DFT results

B3LYP-D4/C-PCM with no outer waters gives aqueous [Hf(C5H9NO2)(OH)4(H2O)] (octahedral, singlet, ligand bound by 1 carboxyl O, protonated at amine N; ligand, in any protonation state: L-prolinate) a O-H bond length of the most positive H of 0.970 Å, a zero-point energy of 577.7 kJ/mol and a coordination number of Hf of 6.
DFT-PBEsol predicts that the band of the wag of NH2 bonded to Hf and Si (mixed with the twist of NH2 bonded to Hf and Si; the higher in wavenumber of 2 such; one mode per cell) at the reacting site after the step N-HfCl2(NH2)* + NH3 → N-HfCl(NH2)2* + HCl (earlier: HfCl4 binds at N-H and loses Cl as HCl, then NH3 replaces the grafted group's Cl with NH2, releasing HCl) on β-Si3N4(0001) functionalized with NH2 at 6.0/nm² and NH at 6.0/nm² (1.5 nm² cell) (remark: not checked against measurements; the product may have lower forms; rough, from few k-points) has an infrared intensity (per cell, summed over both in-plane directions) of 310 km/mol.
PBEsol ΔSCF on r²SCAN+rVV10 geometries predicts that a C atom (bonded to 2 H, N and C; 2.9 Å above the adsorbate-free surface's top heavy atom; one of 4 alike) of intact adsorbed Ta(NtBu)(NEt2)3 on bare (0001) surface of α-Al2O3 (coverage 0.73 per nm²) (remark: its lab check passed, but had no case like this; partly dissociated, with a bond stretched by over 18%) has a core-level C 1s binding energy (from the vacuum level of the adsorbate-free surface, calibrated to one measured line) of 290.34 eV.
DFT-r2SCAN gives Zn migration by the interstitial mechanism in CoSi2 (Fm-3m) a Bader charge of Zn (in the lowest state) of -0.34 e, a magnetic moment of Zn (in the lowest state) of 0 μB, a relaxation volume (in the lowest state) of 10.4 Å³, a shortest Zn-Si distance (in the lowest state) of 2.43 Å and a shortest Zn-Co distance (in the lowest state) of 2.49 Å.
DFT-HSE06 predicts that a Si-on-Se substitution in ordered Mg0.125Zn0.875Se (F-43m) (an ordered alloy, on the 16e site with 4 Zn neighbours at a mean 2.47 Å) (remark: the host's gap may be too narrow) has a transition level above valence band (+4/+2) of 0.37 eV, a transition level below conduction band (+4/+2) of 2.13 eV, a transition level above valence band (+2/0) of 0.79 eV, a transition level below conduction band (+2/0) of 1.71 eV, a transition level above valence band (0/-1) of 1.23 eV and a transition level below conduction band (0/-1) of 1.26 eV.
r²SCAN+rVV10 predicts that the removal of one surface atom as NbBr3(g) on Nb(110) surface carrying 9.8 adsorbed bromine atoms per nm², with no termination before adsorption (0.92 nm² cell) (remark: not checked against measurements; an upper bound) has a removal energy (at the easiest site found, with any ligands taken from the surface) of 4.59 eV.
optB88-vdW//rev-vdW-DF2 gives CH4* dissociating to CH3* + H* on Al/Cu-terminated θ-CuAl2(101) (remark: not checked against measurements) a reaction energy (each species adsorbed separately) of 0.15 eV.
DFT-r2SCAN predicts that a Be-on-N substitution in tantalum nitride (P-6m2) (remark: not checked against measurements; may not be converged with the cell's size) has a solution energy (against bulk Be and N2) of 6.62 eV.